Calculated properties

formula; case; functional; computed widest gap near the Fermi level [eV]; computed gap between filled and empty levels [eV]; observed
wurtz-stannite copper zinc silicon sulfide; lead at the copper position (Pb_Cu), 1/8 substitution; r2SCAN meta-GGA; 1.107; 0.000; undoped Cu2ZnSiS4 (orthorhombic, wurtzite-derived, Pmn21): band gap = 3.04 eV